{"compound": "Sr3Sc4O9", "space_group": "R3", "method": "r2SCAN meta-GGA", "compression modulus [GPa]": 133}